3C-SiC in F-43m, Ag on Si's site, 3C polytype, charge -2, spin 1/2, about C3v symmetry, nucleus: C with 3 Si at 1.80 to 1.81 Å and 1 Ag at 2.15 Å, 3.51 Å from the atom with the most spin, mean of 3 alike | r²SCAN on HSE06 geometries | Voronoi spin population of the atom: 0.056 electrons